Crystal & Case & Theory & Remark & Core-level In 3d binding-energy shift (relative to its element's mean in the defect-free film) [eV] \\
\hline
low-density amorphous InGaZnO4 (5.24 g/cm³) & In atom (neighbours O at 2.01, 2.06, 2.11 and 2.17 Å; nearest metal In at 3.39 Å), defect-free, melt-quenched sample 2 & LAK ΔSCF on r2SCAN geometries & not checked against measurements; a learned potential made the glass & 0.11 \\